First-principles data

PBEsol ΔSCF on r2SCAN geometries predicts that Si on B's site next to interstitial H in cubic BAs in F-43m (charge 0, atom: Si with 1 H at 1.52 Å and 4 As at 2.27 to 2.43 Å, part of the defect) (remark: such values missed their lab check; one k-point can split like atoms by about 0.3 eV; the frozen core may make Si's shifts 10 to 20% too large) has a Si 2p XPS chemical shift vs. Si on the B site (q = +1) of -1.00 eV.
PBEsol ΔSCF on HSE06 geometries predicts that a Si atom (bonded to 2 O at 1.65 to 1.66 Å, 1 C at 1.89 Å and 1 Si at 2.33 Å; 1.6 Å from the defect's centre; 0.7 Å into the amorphous SiO2 from the interface) at an O vacancy (charge 0; 2.0 Å into the amorphous SiO2 from the interface) in a stack of SiO2 on 4H-SiC(11-20) (remark: atoms' shifts narrowly missed their lab check; one small model of the interface; the frozen core made Si's shifts 12% too large in test molecules) has a ΔE<sub>B</sub>(Si 2p) relative to the same atom in the defect-free system of -0.73 eV, an initial-state part of the defect-induced Si 2p BE shift (same atom, with vs. without the defect) of -0.30 eV and a final-state relaxation contribution to the Si 2p BE shift vs. the same atom with no defect of -0.43 eV.
PBEsol ΔSCF on r2SCAN geometries gives substitutional P on the Si site neighboring a Si-on-Hf antisite defect in hafnon (hafnium orthosilicate) (charge -1, atom: Si with 3 O at 1.85 to 2.03 Å, part of the defect) (remark: such values missed their lab check; the frozen core may make Si's shifts 10 to 20% too large) a Si 2p core-level shift (CLS) referenced to the ideal bulk crystal of -1.25 eV.
PBEsol ΔSCF on HSE06 geometries gives a Si atom (bonded to 4 O at 1.58 to 1.70 Å; 4.7 Å from the defect's centre; 1.0 Å into the amorphous SiO2 from the interface) at an O vacancy with added 2 H (charge +4; 0.4 Å into the amorphous SiO2 from the interface) in a stack of orthorhombic Hf<sub>0.5</sub>Zr<sub>0.5</sub>O<sub>2</sub>(100) slab supported on non-crystalline SiO<sub>2</sub> (remark: atoms' shifts narrowly missed their lab check; one small model of the interface; the alloy is an ordered stand-in; the passivant doesn't stay bonded at the defect; the frozen core made Si's shifts 12% too large in test molecules) a ΔE<sub>B</sub>(Si 2p) relative to the same atom in the defect-free system of 1.01 eV, an initial-state part of the defect-induced Si 2p BE shift (same atom, with vs. without the defect) of 0.94 eV and a final-state relaxation contribution to the Si 2p BE shift vs. the same atom with no defect of 0.07 eV.
PBEsol ΔSCF on HSE06 geometries predicts that a Si atom (bonded to 2 Si at 2.31 to 2.34 Å and 1 Ge at 2.44 Å; 0.0 Å from the defect's centre; 0.7 Å into the Si0.5Ge0.5 from the interface) at a Si dangling bond (backed by two Si and one Ge, a centre of the Pb family) (charge -1; 0.7 Å into the Si0.5Ge0.5 from the interface) in a stack of SiO<sub>2</sub>-capped Si<sub>0.5</sub>Ge<sub>0.5</sub>(001) pseudomorphically strained to silicon (remark: atoms' shifts narrowly missed their lab check; one small model of the interface; the alloy is an ordered stand-in; the frozen core made Si's shifts 12% too large in test molecules) has a Si 2p CLS vs. the mean BE in the defect-free Si<sub>0.5</sub>Ge<sub>0.5</sub> interior of -1.25 eV, a silicon 2p chemical shift excluding final-state screening, referred to the average photoemission line inside the Si<sub>0.5</sub>Ge<sub>0.5</sub> without the defect of -1.34 eV and a final-state shift ΔE<sub>fin</sub>(Si 2p) relative to the defect-free Si<sub>0.5</sub>Ge<sub>0.5</sub> interior mean of 0.09 eV.
HSE06 ΔSCF gives a Si atom (bonded to 3 Si at 2.33 to 2.36 Å; 2.2 Å from the defect's centre; 2.9 Å into the Si from the interface) at a Si vacancy (charge -1; spin moment 1 μB; 2.9 Å into the Si from the interface) in a stack of SiO2 on Si(110) (remark: atoms' shifts narrowly missed their lab check; one small model of the interface; the mean of any spin-split line; includes a move of the unpaired electrons, which photoemission may not show; the frozen core made Si's shifts 12% too large in test molecules) a Si 2p binding energy shift with respect to the average in the interior of defect-free silicon of -1.13 eV.
HSE06 ΔSCF gives a Si atom (bonded to 1 H at 1.61 Å, 1 Si at 2.31 Å and 3 Ge at 2.36 to 2.62 Å; bonded to the added H; 8.0 Å into the Si0.5Ge0.5 from the other interface) at interstitial H (charge -1; 7.9 Å into the Si0.5Ge0.5 from the interface) in a stack of Si<sub>0.5</sub>Ge<sub>0.5</sub> biaxially strained to match the underlying Si(001) substrate (remark: atoms' shifts narrowly missed their lab check; one small model of the interface; the frozen core made Si's shifts 12% too large in test molecules) a Si 2p CLS vs. the mean BE in the defect-free Si<sub>0.5</sub>Ge<sub>0.5</sub> interior of -0.44 eV.
PBEsol ΔSCF on HSE06 geometries predicts that a Si atom (bonded to 1 O at 1.81 Å and 2 Si at 2.33 Å; 0.0 Å from the defect's centre; 0.6 Å into the Si from the interface) at a Si dangling bond (backed by two Si and one O) (charge -1; 0.6 Å into the Si from the interface) in a stack of Al2O3 on Si(001) (remark: atoms' shifts narrowly missed their lab check; one small model of the interface; the frozen core made Si's shifts 12% too large in test molecules) has a ΔE<sub>B</sub>(Si 2p) relative to the same atom in the defect-free system of -0.81 eV, an initial-state part of the defect-induced Si 2p BE shift (same atom, with vs. without the defect) of -0.53 eV and a final-state relaxation contribution to the Si 2p BE shift vs. the same atom with no defect of -0.28 eV.
PBEsol ΔSCF on r2SCAN geometries gives substitutional Mg on the In site neighboring substitutional Si on the In site in ZB indium(III) phosphide (charge 0, atom: Si with 4 P at 2.27 to 2.30 Å, part of the defect) (remark: such values missed their lab check; one k-point can split like atoms by about 0.3 eV; the frozen core may make Si's shifts 10 to 20% too large) a Si 2p XPS chemical shift vs. Si on the In site (q = +1) of -0.26 eV.
HSE06 ΔSCF on r2SCAN geometries predicts that substitutional C on the Al site neighboring substitutional Si on the Al site in α-aluminium oxide (charge 0, atom: Si with 6 O at 1.76 to 1.87 Å, part of the defect) (remark: such values missed their lab check; the frozen core may make Si's shifts 10 to 20% too large) has a Si 2p XPS chemical shift vs. Si on the Al site (q = +1) of -0.94 eV.
PBEsol ΔSCF on HSE06 geometries gives a Si atom (bonded to 1 H at 1.48 Å, 2 Si at 2.34 to 2.36 Å and 1 Ge at 2.39 Å; bonded to the added H; 1.5 Å into the Si0.75Ge0.25 from the Si0.75Ge0.25/SiO2 interface at the channel's upper face) at a Si vacancy with added 3 H (charge +1; 2.9 Å into the Si0.75Ge0.25 from the Si0.75Ge0.25/SiO2 interface at the channel's upper face) in a stack of HfO2/SiO2 on Si0.75Ge0.25(001) strained to Si (remark: atoms' shifts narrowly missed their lab check; one small model of the interface; the alloy is an ordered stand-in; the frozen core made Si's shifts 12% too large in test molecules) a ΔE<sub>B</sub>(Si 2p) relative to the same atom in the defect-free system of -0.08 eV, an initial-state part of the defect-induced Si 2p BE shift (same atom, with vs. without the defect) of -0.18 eV and a final-state relaxation contribution to the Si 2p BE shift vs. the same atom with no defect of 0.10 eV.
r2SCAN ΔSCF predicts that substitutional Pt on the Si site in 4H-carborundum (4H polytype, charge +2, on the Si site with 4 C at 1.89 to 1.90 Å, atom: Si with 4 C at 1.87 to 1.91 Å, 3.1 Å from the defect) (remark: such values missed their lab check; the frozen core may make Si's shifts 10 to 20% too large) has a Si 2p core-level shift relative to the same site in the perfect crystal of 0.76 eV, a Si 2p core-level binding energy shift relative to the average over Si sites in the perfect crystal of 0.78 eV, an initial-state term of ΔE<sub>B</sub>(Si 2p) (defective minus perfect crystal, same site) of 0.83 eV and a screening contribution to the Si 2p binding-energy shift with respect to the corresponding site in the pristine crystal of -0.07 eV.
PBEsol ΔSCF on HSE06 geometries predicts that a Si atom (bonded to 1 H at 1.79 Å and 4 C at 1.90 to 1.95 Å; bonded to the added H; 5.8 Å into the 4H-SiC from the interface at the Si face (0001) of 4H-SiC) at interstitial H (charge -1; 5.2 Å into the 4H-SiC from the interface at the Si face (0001) of 4H-SiC) in a stack of heterostructure of Al<sub>2</sub>O<sub>3</sub> on 4H-SiC with (0001) substrate orientation (remark: atoms' shifts narrowly missed their lab check; one small model of the interface; the frozen core made Si's shifts 12% too large in test molecules) has a ΔBE(Si 2p) vs. the interior average of defect-free 4H-SiC of -0.49 eV, a Si 2p binding energy shift due to initial-state effects, relative to the line averaged over the 4H-SiC interior before the defect is introduced of -0.42 eV and a core-hole relaxation contribution to the Si 2p chemical shift vs. the defect-free 4H-SiC interior average of -0.07 eV.
HSE06 ΔSCF predicts that a Si atom (bonded to 3 O at 1.71 Å and 1 Hf at 3.13 Å; 1.3 Å from the defect's centre; 1.6 Å into the amorphous SiO2 from the Si/SiO2 interface at the channel's upper face) at an O vacancy (charge 0; 2.2 Å into the amorphous SiO2 from the SiO2/HfO2 interface nearest the channel's upper face) in a stack of HfO<sub>2</sub>/SiO<sub>2</sub>/Si(110) (remark: atoms' shifts narrowly missed their lab check; one small model of the interface; the frozen core made Si's shifts 12% too large in test molecules; includes this model's interface dipole) has a Si 2p binding energy shift with respect to the average in the interior of defect-free silicon of 1.53 eV.
HSE06 ΔSCF predicts that a Si atom (bonded to 4 Si at 2.36 to 2.39 Å; 2.7 Å from the defect's centre; 4.8 Å into the Si from the interface) at interstitial H (charge -1; 7.4 Å into the Si from the interface) in a stack of Si<sub>4</sub>O<sub>5</sub>N<sub>2</sub>-on-silicon system with (001) substrate orientation (remark: atoms' shifts narrowly missed their lab check; one small model of the interface; the frozen core made Si's shifts 12% too large in test molecules) has a ΔE<sub>B</sub>(Si 2p) relative to the same atom in the defect-free system of -0.64 eV.
HSE06 ΔSCF predicts that a Si atom (bonded to 4 O at 1.58 to 1.63 Å; 3.0 Å from the defect's centre; 2.9 Å into the amorphous SiO2 from the interface) at an O vacancy with added F (charge +1; 5.7 Å into the amorphous SiO2 from the interface) in a stack of a-SiO<sub>2</sub>-coated a-InGaZnO<sub>4</sub> (remark: atoms' shifts narrowly missed their lab check; one small model of the interface; the frozen core made Si's shifts 12% too large in test molecules) has a Si 2p binding energy shift relative to the average inside the defect-free amorphous SiO<sub>2</sub> of -0.03 eV.
PBEsol ΔSCF on HSE06 geometries predicts that a Si atom (bonded to 4 O at 1.59 to 1.63 Å; bonded to the added O; 4.3 Å into the amorphous SiO2 from the interface) at a Si dangling bond (backed by three O) with added OH (charge 0; 4.5 Å into the amorphous SiO2 from the interface) in a stack of SiO<sub>2</sub>-capped Si<sub>0.75</sub>Ge<sub>0.25</sub>(110) pseudomorphically strained to silicon (remark: atoms' shifts narrowly missed their lab check; one small model of the interface; the frozen core made Si's shifts 12% too large in test molecules) has a ΔE<sub>B</sub>(Si 2p) relative to the same atom in the defect-free system of 0.22 eV, an initial-state part of the defect-induced Si 2p BE shift (same atom, with vs. without the defect) of 0.13 eV and a final-state relaxation contribution to the Si 2p BE shift vs. the same atom with no defect of 0.09 eV.
r2SCAN ΔSCF on HSE06 geometries predicts that a Si atom (bonded to 3 O at 1.65 to 1.68 Å and 1 Si at 2.38 Å; 1.3 Å from the defect's centre; 1.5 Å into the amorphous SiO2 from the interface) at an O vacancy (charge -1; spin moment 1 μB; 0.4 Å into the amorphous SiO2 from the interface) in a stack of SiO<sub>2</sub>/Si<sub>3</sub>N<sub>4</sub> (remark: atoms' shifts narrowly missed their lab check; one small model of the interface; the mean of any spin-split line; the carrier is trapped on other atoms nearby; the frozen core made Si's shifts 12% too large in test molecules; includes this model's interface dipole) has a Si 2p binding energy shift relative to the average inside the defect-free amorphous Si<sub>3</sub>N<sub>4</sub> of 0.34 eV.
PBEsol ΔSCF on HSE06 geometries predicts that a Si atom (bonded to 2 N at 1.76 to 1.77 Å and 2 Si at 2.41 to 2.48 Å; 1.8 Å from the defect's centre; 4.5 Å into the amorphous Si3N4 from the interface at the Ga face (0001) of GaN) at an N vacancy (charge -1; 5.1 Å into the amorphous Si3N4 from the interface at the Ga face (0001) of GaN) in a stack of polar-oriented GaN with Si<sub>3</sub>N<sub>4</sub> overlayers (remark: atoms' shifts narrowly missed their lab check; one small model of the interface; includes a wider rearrangement of the stack; atoms move off their sites; a lower structure may be missing; the frozen core made Si's shifts 12% too large in test molecules) has a ΔE<sub>B</sub>(Si 2p) relative to the same atom in the defect-free system of -1.50 eV, an initial-state part of the defect-induced Si 2p BE shift (same atom, with vs. without the defect) of -0.88 eV and a final-state relaxation contribution to the Si 2p BE shift vs. the same atom with no defect of -0.62 eV.
PBEsol ΔSCF on HSE06 geometries gives a Si atom (bonded to 4 O at 1.57 to 1.79 Å; 3.3 Å from the defect's centre; 3.6 Å into the amorphous SiO2 from the interface) at an O vacancy (charge +2; 1.3 Å into the amorphous SiO2 from the interface) in a stack of a-SiO<sub>2</sub>/(-201) β-Ga<sub>2</sub>O<sub>3</sub> heterostructure (remark: atoms' shifts narrowly missed their lab check; one small model of the interface; includes a wider rearrangement of the stack; atoms move off their sites; the frozen core made Si's shifts 12% too large in test molecules) a Si 2p binding energy shift relative to the average inside the defect-free amorphous SiO<sub>2</sub> of 1.26 eV, a Si 2p binding energy shift due to initial-state effects, relative to the line averaged over the interior of the amorphous SiO<sub>2</sub> before the defect is introduced of 1.30 eV and a ΔBE(Si 2p), final-state component, w.r.t. avg. BE inside defect-free a-SiO<sub>2</sub> of -0.04 eV.
r2SCAN ΔSCF predicts that a Si atom (bonded to 3 O at 1.63 to 1.65 Å and 1 N at 1.69 Å; bonded to the added N; 2.9 Å into the amorphous SiO2 from the electrode's outer plane) at interstitial N (2.0 Å into the amorphous SiO2 from the electrode's outer plane) in a stack of amorphous SiO2 between TaN(001) electrodes with 4.0 more O per nm² (remark: atoms' shifts narrowly missed their lab check; one small model of the interface; atoms move off their sites; the shift's zero is unsure by a few tenths of an eV; the frozen core made Si's shifts 12% too large in test molecules) has a Si 2p binding energy shift with respect to the average in defect-free amorphous SiO<sub>2</sub> at 3–5.5 Å from the metal of -1.56 eV.
PBEsol ΔSCF on HSE06 geometries predicts that a Si atom (bonded to 1 O at 1.67 Å and 2 Si at 2.38 Å; 2.1 Å from the defect's centre; 1.9 Å into the Si from the interface) at a Si vacancy (charge 0; 0.4 Å into the Si from the interface) in a stack of HfO<sub>2</sub>-on-silicon system with (001) substrate orientation (remark: atoms' shifts narrowly missed their lab check; one small model of the interface; the frozen core made Si's shifts 12% too large in test molecules) has a ΔE<sub>B</sub>(Si 2p) relative to the same atom in the defect-free system of 1.09 eV, an initial-state part of the defect-induced Si 2p BE shift (same atom, with vs. without the defect) of 1.15 eV and a final-state relaxation contribution to the Si 2p BE shift vs. the same atom with no defect of -0.06 eV.
PBEsol ΔSCF on HSE06 geometries gives a Si atom (bonded to 4 O at 1.58 to 1.81 Å; 2.4 Å from the defect's centre; 4.5 Å into the amorphous SiO2 from the interface) at an O vacancy (charge +2; 2.9 Å into the amorphous SiO2 from the interface) in a stack of a-Al<sub>2</sub>O<sub>3</sub>-coated a-SiO<sub>2</sub> (remark: atoms' shifts narrowly missed their lab check; one small model of the interface; a final state kept from drawing electrons into an empty level; the frozen core made Si's shifts 12% too large in test molecules) a Si 2p binding energy shift relative to the average inside the defect-free amorphous SiO<sub>2</sub> of 2.47 eV, a Si 2p binding energy shift due to initial-state effects, relative to the line averaged over the interior of the amorphous SiO<sub>2</sub> before the defect is introduced of 2.58 eV and a ΔBE(Si 2p), final-state component, w.r.t. avg. BE inside defect-free a-SiO<sub>2</sub> of -0.11 eV.
PBEsol ΔSCF on r2SCAN geometries predicts that Ir in an interstitial position in α-quartz silicon dioxide in P3<sub>2</sub>21 (charge +3, atom: Si with 4 O at 1.56 to 1.71 Å, 2.8 Å from the defect) (remark: such values missed their lab check; the frozen core may make Si's shifts 10 to 20% too large) has a Si 2p core-level shift (CLS) referenced to the ideal bulk crystal of 3.27 eV.
PBEsol ΔSCF on HSE06 geometries gives a Si atom (bonded to 4 N at 1.66 to 1.86 Å; 3.1 Å from the defect's centre; 3.2 Å into the amorphous Si3N4 from the interface at the metal face (0001) of Al0.25Ga0.75N) at an N vacancy (charge +3; 5.3 Å into the amorphous Si3N4 from the interface at the N face (000-1) of Al0.25Ga0.75N) in a stack of polar-oriented Al<sub>0.25</sub>Ga<sub>0.75</sub>N with Si<sub>3</sub>N<sub>4</sub> overlayers (remark: atoms' shifts narrowly missed their lab check; one small model of the interface; includes a wider rearrangement of the stack; atoms move off their sites; the frozen core made Si's shifts 12% too large in test molecules) a Si 2p binding energy shift relative to the average inside the defect-free amorphous Si<sub>3</sub>N<sub>4</sub> of 1.40 eV, a Si 2p binding energy shift due to initial-state effects, relative to the line averaged over the interior of the amorphous Si<sub>3</sub>N<sub>4</sub> before the defect is introduced of 1.45 eV and a ΔBE(Si 2p), final-state component, w.r.t. avg. BE inside defect-free a-Si<sub>3</sub>N<sub>4</sub> of -0.05 eV.
PBEsol ΔSCF on r2SCAN geometries predicts that substitutional Si on the Ga site neighboring substitutional Te on the P site in zinc-blende gallium(III) phosphide (charge 0, atom: Si with 3 P at 2.29 Å and 3 Ga at 2.91 to 2.92 Å, part of the defect) (remark: such values missed their lab check; one k-point can split like atoms by about 0.3 eV; the frozen core may make Si's shifts 10 to 20% too large) has a Si 2p XPS chemical shift vs. Si on the Ga site (q = +1) of -1.61 eV.
HSE06 ΔSCF on r2SCAN geometries gives substitutional N on the O site neighboring substitutional Si on the Hf site in ordered Hf<sub>0.5</sub>Zr<sub>0.5</sub>O<sub>2</sub> in Pc (polar orthorhombic phase, Hf and Zr in alternate (001) planes, charge +3, on the O site with 2 Hf at 2.04 to 2.13 Å and 1 Zr at 2.17 Å, atom: Si with 4 O at 1.69 to 1.80 Å and 1 N at 1.81 Å, part of the defect) (remark: such values missed their lab check; the frozen core may make Si's shifts 10 to 20% too large) a Si 2p XPS chemical shift vs. Si on the Hf site (q = 0) of 0.24 eV.
HSE06 ΔSCF on r2SCAN geometries predicts that a substitutional Ga atom neighboring a substitutional Pt atom in diamond cubic elemental silicon (charge -1, atom: Si with 3 Si at 2.32 to 2.36 Å and 1 Pt at 2.33 Å, 2.3 Å from the defect) (remark: such values missed their lab check; the ground state's spin is unsure; one k-point can split like atoms by about 0.3 eV; the frozen core may make Si's shifts 10 to 20% too large) has a Si 2p core-level shift (CLS) referenced to the ideal bulk crystal of -0.95 eV.
r2SCAN ΔSCF gives a B-on-N antisite defect neighboring substitutional Si on the B site in h-boron nitride in P6<sub>3</sub>/mmc (at the measured lattice, charge -1, atom: Si with 2 N at 1.69 Å and 1 B at 1.75 Å, part of the defect) (remark: such values missed their lab check; the frozen core may make Si's shifts 10 to 20% too large) a Si 2p XPS chemical shift vs. Si on the B site (q = +1) of -4.36 eV, a Si 2p initial-state CLS vs. Si_B (q = +1) of -3.82 eV and a core-hole screening contribution to the Si 2p binding-energy shift with respect to substitutional Si_B with charge +1 of -0.54 eV.
r2SCAN ΔSCF on HSE06 geometries predicts that a Si atom (bonded to 3 O at 1.69 to 1.78 Å and 1 Zr at 3.26 Å; 1.3 Å from the defect's centre; 0.7 Å into the amorphous SiO2 from the SiO2/Hf0.5Zr0.5O2 interface nearest the channel's lower face) at an O vacancy (charge 0; 0.1 Å into the amorphous Hf0.5Zr0.5O2 from the SiO2/Hf0.5Zr0.5O2 interface nearest the channel's lower face) in a stack of Hf<sub>0.5</sub>Zr<sub>0.5</sub>O<sub>2</sub>/SiO<sub>2</sub>/Si(001) (remark: atoms' shifts narrowly missed their lab check; one small model of the interface; a final state kept from drawing electrons into an empty level; the frozen core made Si's shifts 12% too large in test molecules) has a ΔE<sub>B</sub>(Si 2p) relative to the same atom in the defect-free system of -1.26 eV.
r2SCAN ΔSCF on HSE06 geometries gives a Si atom (bonded to 3 O at 1.60 to 1.72 Å and 1 N at 1.73 Å; 1.5 Å from the defect's centre; 1.0 Å into the amorphous SiO2 from the interface at the N face (000-1) of GaN) at an O vacancy (charge +2; 1.7 Å into the amorphous SiO2 from the interface at the N face (000-1) of GaN) in a stack of polar-oriented GaN with SiO<sub>2</sub> overlayers (remark: atoms' shifts narrowly missed their lab check; one small model of the interface; atoms move off their sites; the frozen core made Si's shifts 12% too large in test molecules) a Si 2p binding energy shift relative to the average inside the defect-free amorphous SiO<sub>2</sub> of 1.33 eV.